DFT results

barium silicide (BaSi) (space group Cmcm), holes by r2SCAN with spin–orbit coupling (remark: The undoped crystal's own electrons and holes change the coefficient by 10 μV/K or more up to 10²⁰ per cm³ at 300 K, up to 10²⁰ at 600 K and up to 10²¹ at 900 K, and the second set's often at heavier doping and lower temperature too. Those values, of which some even have their sign reversed, hang on the overlap, and on giving electrons and holes the same relaxation time. r2SCAN can close a real gap. HSE06 gives these bands no gap) -> highest power factor normalised by the relaxation time at room temperature 1.2 ×10¹⁰ W/(m K² s), highest power factor normalised by the relaxation time at 600 K 2.9 ×10¹⁰ W/(m K² s), highest power factor normalised by the relaxation time at 900 K 3.1 ×10¹⁰ W/(m K² s)
Ba₃SrCa₂W₂O₁₂ (space group P1), holes by r2SCAN with spin–orbit coupling -> highest power factor normalised by the relaxation time at room temperature 16 ×10¹⁰ W/(m K² s), highest power factor normalised by the relaxation time at 600 K 19 ×10¹⁰ W/(m K² s), highest power factor normalised by the relaxation time at 900 K 20 ×10¹⁰ W/(m K² s)
ordered In₁.₅Ga₀.₅O₃ (space group Cmc2₁), holes by HSE06 with spin–orbit coupling -> highest power factor normalised by the relaxation time at room temperature 15 ×10¹⁰ W/(m K² s), highest power factor normalised by the relaxation time at 600 K 24 ×10¹⁰ W/(m K² s), highest power factor normalised by the relaxation time at 900 K 34 ×10¹⁰ W/(m K² s)
strontium lanthanum bismuth oxide (Sr₂LaBiO₆) (space group R3̄), holes by HSE06 with spin–orbit coupling -> highest power factor normalised by the relaxation time at room temperature 30 ×10¹⁰ W/(m K² s), highest power factor normalised by the relaxation time at 600 K 53 ×10¹⁰ W/(m K² s), highest power factor normalised by the relaxation time at 900 K 59 ×10¹⁰ W/(m K² s)
lead tin telluride (PbSn₃Te₄) (space group Cmmm), holes by HSE06 with spin–orbit coupling -> highest power factor normalised by the relaxation time at room temperature 52 ×10¹⁰ W/(m K² s), highest power factor normalised by the relaxation time at 600 K 110 ×10¹⁰ W/(m K² s), highest power factor normalised by the relaxation time at 900 K 160 ×10¹⁰ W/(m K² s)
Dy-Cu-Sn compound DyCuSn (space group P6₃mc), electrons by r2SCAN with spin–orbit coupling (remark: The undoped crystal's own electrons and holes change the coefficient by 10 μV/K or more up to 10²¹ per cm³ at 300 K, up to 10²¹ at 600 K and up to 10²¹ at 900 K, and the second set's often at heavier doping and lower temperature too. Those values hang on the overlap, and on giving electrons and holes the same relaxation time. r2SCAN can close a real gap. In the DFT code and without spin-orbit coupling, HSE06 gives these bands no gap) -> highest power factor normalised by the relaxation time at room temperature 1.9 ×10¹⁰ W/(m K² s), highest power factor normalised by the relaxation time at 600 K 7.5 ×10¹⁰ W/(m K² s), highest power factor normalised by the relaxation time at 900 K 14 ×10¹⁰ W/(m K² s)
In3AlSb4 (space group I-42m), electrons by HSE06 with spin–orbit coupling -> highest power factor normalised by the relaxation time at room temperature 7.9 ×10¹⁰ W/(m K² s), highest power factor normalised by the relaxation time at 600 K 27 ×10¹⁰ W/(m K² s), highest power factor normalised by the relaxation time at 900 K 53 ×10¹⁰ W/(m K² s)
HgZnO2 (space group R-3m), electrons by HSE06 with spin–orbit coupling -> highest power factor normalised by the relaxation time at room temperature 17 ×10¹⁰ W/(m K² s), highest power factor normalised by the relaxation time at 600 K 49 ×10¹⁰ W/(m K² s), highest power factor normalised by the relaxation time at 900 K 86 ×10¹⁰ W/(m K² s)
Sb₂OTe₂ (space group C2/m), holes by r2SCAN with spin–orbit coupling (remark: The undoped crystal's own electrons and holes change the coefficient by 10 μV/K or more up to 10¹⁹ per cm³ at 300 K, up to 10²⁰ at 600 K and up to 10²⁰ at 900 K, and the second set's often at heavier doping and lower temperature too. Those values, of which some even have their sign reversed, hang on the gap, and on giving electrons and holes the same relaxation time. r2SCAN usually makes a gap too narrow. HSE06 gives these bands a gap of 0.35 eV) -> highest power factor normalised by the relaxation time at room temperature 18 ×10¹⁰ W/(m K² s), highest power factor normalised by the relaxation time at 600 K 29 ×10¹⁰ W/(m K² s), highest power factor normalised by the relaxation time at 900 K 29 ×10¹⁰ W/(m K² s)
Na₂S·5H₂O (space group Cmcm), electrons by r2SCAN with spin–orbit coupling -> highest power factor normalised by the relaxation time at room temperature 2.7 ×10¹⁰ W/(m K² s), highest power factor normalised by the relaxation time at 600 K 7.5 ×10¹⁰ W/(m K² s), highest power factor normalised by the relaxation time at 900 K 14 ×10¹⁰ W/(m K² s)
Cu₃NbTe₃S (space group R3m), electrons by r2SCAN with spin–orbit coupling (remark: The undoped crystal's own electrons and holes change the coefficient by 10 μV/K or more up to 10¹⁸ per cm³ at 900 K, and the second set's often at heavier doping and lower temperature too. Those values hang on the gap, and on giving electrons and holes the same relaxation time. r2SCAN usually makes a gap too narrow. HSE06 gives these bands a gap of 1.39 eV) -> highest power factor normalised by the relaxation time at room temperature 13 ×10¹⁰ W/(m K² s), highest power factor normalised by the relaxation time at 600 K 27 ×10¹⁰ W/(m K² s), highest power factor normalised by the relaxation time at 900 K 34 ×10¹⁰ W/(m K² s)
GeAsTe₃ (space group P3̄1m), electrons by HSE06 with spin–orbit coupling -> maximum S²σ/τ at room temperature for abs(S) ≥ 100 μV/K 3.6 ×10¹⁰ W/(m K² s), maximum S²σ/τ at 600 K for abs(S) ≥ 100 μV/K 24 ×10¹⁰ W/(m K² s)